DFT results

Cu2GeTe2S (space group Imm2), (010) surface by r2SCAN+rVV10 => surface energy σ 0.41 J/m^2